G₀W₀@r2SCAN predicts that monoclinic C7H7N2SBr [C2/c, #15] has a theoretical smallest vertical QP gap minus fundamental QP gap (G₀W₀ without e–h interaction) of 0.10 eV. G₀W₀@r2SCAN predicts that monoclinic LaCd3(CN2)2F5 [Cm, #8] has a theoretical smallest vertical QP gap minus fundamental QP gap (G₀W₀ without e–h interaction) of 0.03 eV.